{"formula": "Zn in place of one Co atom 0.1 Å below the Co/Si-terminated CoSi(100) surface", "xc": "r2SCAN+rVV10 on rescaled rev-vdW-DF2 geometries", "remark": "the same calculation in rev-vdW-DF2 missed its lab check on pure metals; the slab may have a lower magnetic state", "segregation energy ΔE_seg referenced to a like site 4.3 Å beneath the surface (negative values favour this site) [eV]": -1.64}
{"formula": "gaseous InH(OiPr)⁻", "case": "singlet, anion of: hydrido(isopropoxo)indium", "xc": "ωB97X-D3(BJ)", "zero-point vibrational energy [eV]": 2.750}
{"formula": "amorphous oxide with a metal composition of In:Ga:Zn = 2:1:1", "case": "O atom (bonded to 2 In and 1 Ga; 3.39 Å from the defect) at interstitial H (charge -1; as a hydroxyl; nearest metals Ga at 2.4 Å, Zn at 2.6 Å, Ga at 2.6 Å, Ga at 2.6 Å and In at 2.9 Å)", "xc": "r²SCAN", "remark": "such values missed their lab check; a learned potential made the glass; the structure isn't a minimum in HSE06; metals trap two of the electrons, and in HSE06 such forms are almost never as stable as charge +1; includes a lasting rearrangement of the glass", "¹⁷O quadrupole coupling C_Q (eQV_zz/h) [MHz]": 4.46, "EFG tensor asymmetry": 0.28}
{"formula": "freestanding (100)-oriented antipolar Pbca HfO₂ thin film with a thickness of 6 cation layers", "case": "indexed in a 10.0 × 5.2 × 5.0 Å basis, double-sided H₂O adsorption, 4 per side per 26 Å² cell", "xc": "r2SCAN+rVV10", "remark": "not checked against measurements", "CN_eff (cation layer 1 from the surface, two-face average)": 6.8, "CN_eff (cation layer 2 from the surface, two-face average)": 6.9, "CN_eff (cation layer 3 from the surface, two-face average)": 6.9}
{"formula": "aqueous oxidation of the Si-Si bond of Si(OH)3-SiH2BH3⁻ (a cluster model of boron-doped silicon) by H2O2", "case": "reactants plus 3 explicit H2O, etchant conc. 1 M, multistep oxidative route", "xc": "ωB97M-V/SMD//B3LYP-D4", "remark": "this method missed its lab check; a lower path may exist", "Gibbs free energy barrier at 25 °C (largest rise from the reactants or any preceding minimum) [kJ mol⁻¹]": 125.2, "base-10 logarithm of the per-bond Eyring rate in s⁻¹ at 25 °C and an etchant concentration of 1 mol L⁻¹": -9.1, "common logarithm of the per-bond second-order rate constant k2 in L mol⁻¹ s⁻¹ (Eyring theory, 25 °C, infinite dilution)": -9.1}
{"formula": "bare non-crystalline InGaZnO₄", "case": "surface In atom (bonded to 3 O, and to C of the adsorbate; 0.5 Å below the adsorbate-free surface's top heavy atom) beside reacted ZnMe2 (split into CH3Zn (on O) and CH3 (on In)), coverage = 0.86/nm2", "xc": "r2SCAN ΔSCF on r2SCAN+rVV10 geometries", "remark": "its lab check passed, but had no case like this; one small patch, and a learned potential made the glass; other products may be lower", "In 3d5/2 binding energy shift relative to the substrate peak [eV]": -0.14, "In 3d5/2 initial-state shift vs. the substrate line [eV]": -0.29, "In 3d5/2 core-level shift from the substrate line (final-state part only) [eV]": 0.15}
{"formula": "amorphous SiO2 with 4.1 OH per nm²", "case": "reaction [C4H10O3P]* + Mo(CO)6 → [C4H10O3P]Mo(CO)5* + CO at a full inhibitor layer of butylphosphonic acid (bound by BuPO3H2 + OH* → PC4H10O3* + H2O; 3.4 per nm²), less one molecule per cell,, 1.45 nm² cell", "xc": "HSE06-D3(BJ)//r2SCAN+rVV10", "remark": "not checked against measurements; one patch of a glass that a learned potential made; the slab has a lower form", "energy change of reaction from isolated reactants to adsorbed products [eV]": -0.16}
{"formula": "Al substituting for Cu at the coincidence interface of Al-terminated θ-CuAl2(001) with Ti(0001)", "case": "antisite density one per 1.08 nm², 3:15 coincidence cell, 15° rotation, Ti strained by 0.1% and -3.6%", "xc": "r²SCAN", "remark": "this method missed its lab check; an idealized interface, with no sites tried inside the Ti; the partner has distorted; the host has moments that may be an artifact; the interface was relaxed in a higher electronic state; the conductor would break within itself first", "ΔW_sep per antisite (Rice–Wang), antisite on the CuAl₂ fracture surface, negative if embrittling [eV]": 0.32, "change in the work of separation per unit area, antisite atom on the CuAl₂ fracture surface [J/m^2]": 0.05}
{"formula": "amorphous oxide with a metal composition of In:Ga:Zn = 4:2:3", "case": "O atom (of a hydroxyl; neighbours Zn at 1.97 Å (which has 4 O), In at 2.15 Å (5 O), Zn at 2.24 Å (4 O); H at 1.005 Å; 1.0 Å from the defect) at interstitial H (charge +1; as a hydroxyl; nearest metals Zn at 2.4 Å, In at 2.5 Å, Zn at 2.6 Å, In at 2.7 Å and Ga at 3.0 Å)", "xc": "HSE06 ΔSCF on r2SCAN geometries", "remark": "a learned potential made the glass; without the cell's charged background, about 0.2 eV higher per unit of positive charge", "O 1s BE shift vs. mean O BE of the defect-free film [eV]": 1.58}
{"formula": "the aqueous cleavage of the Ge-Ge bond of GeH2(OH)-GeH3 (a cluster model of germanium) by water", "case": "3 further explicit waters, in pure water, direct path with no adduct", "xc": "ωB97M-V/SMD//B3LYP-D4", "remark": "this method missed its lab check; ωB97M-V's barriers for Ge and SiGe are far above those from measured etch rates", "Gibbs free energy barrier at 25 °C (largest rise from the reactants or any preceding minimum) [kJ mol⁻¹]": 146.6, "log10 of the Eyring rate constant per bond (s⁻¹) in pure water at 25 °C": -12.9}
{"formula": "wurtzite BeO", "sg": "P63mc", "case": "P on O's site, charge -1, no free-carrier scattering, 1e20 defects/cm³", "xc": "r2SCAN + T-matrix and Boltzmann transport", "remark": "this method missed its lab check on dopants that give free carriers; the change in the bonds probably reaches beyond the atoms calculated", "average phonon-defect scattering rate at 3 THz due to the mass difference only [ns⁻¹]": 0.15, "average phonon-defect scattering rate at 4 THz due to the mass difference only [ns⁻¹]": 0.51, "average phonon-defect scattering rate at 6 THz due to the mass difference only [ns⁻¹]": 3.7, "average phonon-defect scattering rate at 8 THz due to the mass difference only [ns⁻¹]": 21, "average phonon-defect scattering rate at 12 THz due to the mass difference only [ns⁻¹]": 40, "average phonon-defect scattering rate at 16 THz due to the mass difference only [ns⁻¹]": 45}
{"formula": "amorphous oxide with a metal composition of In:Ga:Zn = 3:1:1", "case": "Zn atom (neighbours O at 1.95, 1.99 and 2.03 Å; H at 1.63 Å; nearest metal Zn at 2.79 Å; 1.63 Å from the defect) at interstitial H (charge -1; as H on metal; nearest metals Zn at 1.6 Å, Zn at 1.7 Å, In at 2.6 Å, In at 2.7 Å and In at 3.5 Å)", "xc": "HSE06 on r2SCAN geometries", "remark": "such values missed their lab check; a learned potential made the glass; usually not the lowest form at this charge; includes a lasting rearrangement of the glass; the sign means little, as η is near 1", "⁶⁷Zn quadrupole coupling C_Q (eQV_zz/h) [MHz]": 13.9, "EFG tensor asymmetry": 0.91}